Simulation summary

1. W2TiVO8 [Imm2], neutral O vacancy (Vac_O) (site 2 of 4), 36-atom simulation cell, with respect to the elemental phases: r2SCAN+D3(BJ) (remark: doubtful: it includes the strain energy of another functional's geometry) ΔE_f 4.42 eV
2. Cu6TaVTe8 [P-4m2], neutral Ta on the Te site (Ta_Te) (next to 3 Cu and 1 Ta), 32-atom simulation cell, with respect to the elemental phases: DFT (PBEsol) ΔE_f 5.23 eV
3. NaAgN2O4 [Fdd2], neutral N vacancy (V_N) (site 2 of 2), 32-atom simulation cell, with respect to the elemental phases: WC (remark: doubtful: it includes the strain energy of another functional's geometry) ΔE_f 1.57 eV
4. TaRu3IrCo3 [P-4m2], neutral Co vacancy (V_Co) (next to 4 Co, 4 Ir and 4 Ru), 32-atom simulation cell, with respect to the elemental phases: DFT (PBEsol) ΔE_f 2.11 eV
5. Bi2Sb2S3Te3, neutral S vacancy (next to 1 Bi and 2 Sb) in a sheet, 20-atom cell, from the pure elements: r2SCAN meta-GGA ΔE_f 1.31 eV
6. Lu5Si3 [P63/mcm], neutral Si vacancy, 32-atom cell, Lu-rich: DFT (PBEsol) ΔE_f 1.19 eV
7. Cd3ZnSe4 [P-43m], neutral Se vacancy, 32-atom cell, from the pure elements: DFT-LDA ΔE_f 2.70 eV
8. Heusler HfCu2Al [Fm-3m], neutral Al vacancy (V_Al), 32-atom simulation cell, with respect to the elemental phases: r2SCAN meta-GGA ΔE_f 3.08 eV
9. Mg4In3Ga2 [C2/m], neutral In vacancy (V_In) (next to 3 Ga, 2 In and 7 Mg), 36-atom simulation cell, with respect to the elemental phases: r2SCAN+SOC (remark: doubtful: it includes the strain energy of another functional's geometry) ΔE_f 0.72 eV
10. PtPd3Te8 [C2/m], neutral Pd interstitial, 36-atom cell, from the pure elements: HSE06 hybrid DFT (remark: doubtful: it includes the strain energy of another functional's geometry) ΔE_f -0.37 eV
11. GeSi2 [Amm2], neutral Ge vacancy (V_Ge) (next to 1 Ge and 3 Si), Ge-rich limit, 36-atom supercell: r2SCAN meta-GGA ΔE_f 4.00 eV
12. CaPuO4 [R-3m], neutral Ca on the Pu site (Ca_Pu), 24-atom simulation cell, with respect to the elemental phases: OFR2 (remark: doubtful: it includes the strain energy of another functional's geometry) ΔE_f 6.64 eV
13. Mg2TiSiN4 [Pmn21], neutral interstitial He (He_i), 32-atom simulation cell, with respect to the elemental phases: HSE06 hybrid DFT (remark: doubtful: it includes the strain energy of another functional's geometry) ΔE_f 1.40 eV
14. Sr2AgGeSi2 [Fmmm], neutral Ge on the Si site (Ge_Si), 24-atom simulation cell, with respect to the elemental phases: DFT (PBEsol) ΔE_f -0.09 eV
15. Sc9Ga3O2 [P-3m1], neutral Sc vacancy (V_Sc) (13-fold site), 28-atom simulation cell, with respect to the elemental phases: r2SCAN meta-GGA ΔE_f 0.98 eV
16. LuH2O2Cl [P21/m], neutral O vacancy (V_O) (site 1 of 2), 24-atom simulation cell, with respect to the elemental phases: DFT (PBEsol) ΔE_f 4.29 eV
17. In4Ga2PAs5 [P1], neutral In vacancy (V_In) (site 2 of 4), 36-atom simulation cell, with respect to the elemental phases: HSE06 hybrid DFT (remark: doubtful: it includes the strain energy of another functional's geometry) ΔE_f 4.51 eV
18. Rb2AgAsS4 [P-1], neutral Ag vacancy (V_Ag), 32-atom simulation cell, with respect to the elemental phases: DFT (PBEsol) ΔE_f 1.13 eV
19. ordered Sc0.125In0.875N [C2/m], neutral Sc on the In site (Sc_In) (site 3 of 4), 32-atom simulation cell, with respect to the elemental phases: r2SCAN+D3(BJ)-ATM ΔE_f -4.22 eV
20. Ag2Ga2Se3Po [C2], neutral Po vacancy (V_Po), 32-atom simulation cell, with respect to the elemental phases: r2SCAN+D3(BJ)+SOC (remark: doubtful: it includes the strain energy of another functional's geometry) ΔE_f 1.33 eV
21. Zr3Cr8Al [P3m1], neutral Al-on-Cr antisite (site 1 of 4), 36-atom cell, from the pure elements: MACE-MPA-0 (machine-learned potential) ΔE_f -0.64 eV
22. KNiIrCl6 [P312], neutral interstitial H (H_i), 27-atom simulation cell, with respect to the elemental phases: r2SCAN meta-GGA ΔE_f 1.11 eV
23. GeCr2VSe6 [R3], neutral interstitial H (H_i), 40-atom simulation cell, with respect to the elemental phases: HSE06 hybrid DFT (remark: doubtful: it includes the strain energy of another functional's geometry) ΔE_f 0.99 eV
24. Sr2MgRhO6 [I4/m], neutral O vacancy (V_O) (4-fold site), 30-atom simulation cell, with respect to the elemental phases: r2SCAN meta-GGA (remark: not the ground state; doubtful) ΔE_f 1.54 eV
25. CaZrCu2 [P4/mmm], neutral Cu vacancy (V_Cu), 32-atom simulation cell, with respect to the elemental phases: DFT (PBEsol) ΔE_f 0.95 eV
26. TaW3S5Te3 [Pm], neutral Ta on the Te site (Ta_Te) (site 2 of 3), 24-atom simulation cell, with respect to the elemental phases: DFT-LDA (remark: doubtful: it includes the strain energy of another functional's geometry) ΔE_f 3.12 eV
27. rock salt PbTe [Fm-3m], neutral Pb on the Te site (Pb_Te), Te-rich limit, 32-atom supercell: r2SCAN meta-GGA (remark: doubtful) ΔE_f 3.24 eV
28. Na2MgZrSe4 [P2/m], neutral Mg vacancy (V_Mg), 32-atom simulation cell, with respect to the elemental phases: vdW-DF-C09 (remark: doubtful: it includes the strain energy of another functional's geometry) ΔE_f 4.63 eV
29. WMo2S3Se3 [P3m1], neutral Se vacancy (V_Se) (site 2 of 3), 36-atom simulation cell, with respect to the elemental phases: rVV10 ΔE_f 2.53 eV
30. MnPd5As [P4/mmm], neutral Pd vacancy (11-fold site), 28-atom cell, from the pure elements: MS-B86bl (remark: doubtful: it includes the strain energy of another functional's geometry) ΔE_f 1.52 eV
31. Co2HfCSi [Cmcm], neutral Hf-on-Co antisite, 30-atom cell, from the pure elements: r2SCAN meta-GGA ΔE_f 1.90 eV
32. Tl2Au4S3 [Pmmn], neutral S on the Au site (S_Au) (site 1 of 2), 36-atom simulation cell, with respect to the elemental phases: DFT (PBEsol) ΔE_f 1.16 eV